Simulation summary

a (100) superlattice of anatase TiO2 and GeO2, 3 and 1 cation planes in turn, stress-free by HSE06 on r2SCAN+rVV10 geometries (remark: not checked against measurements) → energy relative to 0.75 anatase TiO2 + 0.25 rutile GeO2 74.3 meV per formula unit